Compound, Case, Method, Lowest Hirshfeld spin population (N_α − N_β) on one I atom, Maximum Hirshfeld N_α − N_β on one I atom
gaseous CFI3⁺, "doublet, rearranged, cation of: fluorotriiodomethane", ωB97X-D3(BJ), 0.00, 0.49